Formula & Symmetry & Case & Functional & Remark & Electron effective mass m* [m₀] \\
\hline
Ca2NF & P-3m1, no. 164 & - & GGA-PBEsol & - & 0.36 \\
BaCd2P2 & P-3m1, no. 164 & ε_biax = +0.8% in the (0001) plane & GGA-PBEsol & doubtful & 0.06 \\
ordered Ge0.25Si0.75O2 & C2/m, no. 12 & ε_biax = +2.25% in the (010) plane & GGA-PBE & - & 0.40 \\
Ba2YNbO6 & Fm-3m & -0.75% uniaxial strain along [111] & GGA-PBE & doubtful & 0.70 \\
Ga5AlAs6 & P3m1, no. 156 & ε_biax = +2.4% in the (0001) plane & PW91 & doubtful: the gap is so narrow that the bands may be inverted & 0.03 \\
Li2GeO3 & Cmc21, no. 36 & ε_biax = +1% in the (010) plane & GGA-PBE & - & 0.53 \\
ordered In0.75Ga0.25P & Amm2, no. 38 & ε_biax = -1.5% in the (001) plane & GGA-PBEsol & - & 0.07 \\
Zr3Ge3N8 & R3, no. 146 & (0001) plane strained biaxially by +2%, remaining dimensions unchanged & GGA-PBEsol & - & 2.06 \\
Si2GeO6 & C2 & - & r²SCAN & - & 0.52 \\
ZrNI & R-3m & -1.5% biaxial strain in the (0001) plane, other dimensions held & PBE+D3(BJ) & - & 0.86 \\
PbSi4C5 & P3m1, no. 156 & - & GGA-PBEsol & - & 0.53 \\
Sr2ScNbO6 & Amm2, no. 38 & - & GGA-PBEsol & - & 1.11 \\